amorphous Ag5Si25Se70 by r²SCAN with HSE06's shift (remark: a learned potential made the glass) => n(1550 nm) 2.415
amorphous Ge32As11Te57 by r²SCAN with HSE06's shift (remark: a learned potential made the glass) => n(1550 nm) 4.370
amorphous Ge49Te51 by r²SCAN with HSE06's shift (remark: a learned potential made the glass) => n(1550 nm) 4.730
amorphous Ge32As28Se22S18 by r²SCAN with HSE06's shift (remark: a learned potential made the glass) => n(1550 nm) 3.223